According to r²SCAN, Sr2Mg2AuP3 (P63/mmc, no. 194) has a V/N of 23 Å³/atom.
At the r²SCAN level, LuRu (Pm-3m, no. 221) shows an E_f of -0.4 eV atom⁻¹.
At the r2SCAN+rVV10 level, Be(N3)Cl (Pnna) shows a total (electronic + ionic) dielectric constant of 4.
At the r2SCAN, averaged at 300 K level, Zn2P2S6 (C2/m, no. 12) shows a ⟨mh*⟩ of 0.80 m_0.
According to r²SCAN, LaGeSi (I41md, no. 109) has a net spin moment of 0.0 μB/atom.
According to r²SCAN, LiZnAs (P63mc, no. 186) has an ε∞ (r2SCAN) of 11.61.
At the HSE level, TlAg3Se2 (C2/m, no. 12) shows a computed minimum direct band gap of 1.11 eV.
At the phonons alone in PBEsol, at 300 K level, LiPt2Zn (Fm-3m) shows an electron MFP at 300 K of 33.0 nm.
At the r2SCAN+rVV10 level, Ba2H2ICl (P4mm, no. 99) shows a V/N of 27 Å³/atom.
At the HSE level, HgIn2S4 thiospinel shows an E_f of -0.6 eV atom⁻¹.
According to r²SCAN, LiMnTe2 (P3m1, no. 156) has a V/N of 30 Å³/atom.
According to r²SCAN, ZrTiNi3Pt3 (P63/mmc, no. 194) has a computed band-gap energy of 0.0 eV.
According to r²SCAN, BiGaO3 (Pmc21, no. 26) has a mass density of 8.44 g/cc and an atomisation energy per atom of 4.39 eV atom⁻¹.
At the GGA-PBE level, CaPdSi (Pnma, no. 62) shows a V/N of 19 Å³/atom.
At the r2SCAN+rVV10 level, Cd3Te2I2 (P-4m2) shows a mh* along the heaviest direction of 1.64 m_0, a separation ΔE between the top valence band and the next lower band at the hole band edge of 0.00 eV, a closest approach in energy of the next band to the lowest conduction band in the vicinity of the CBM of 1.45 eV, a closest approach in energy of the top valence band to the next lower band around the VBM of 0.00 eV and an avg. intralayer electron eff. mass of 0.17 m_0.
At the GGA-PBEsol level, AgSc3S4 (Pm-3m, no. 221) shows an E_f of -1.6 eV atom⁻¹.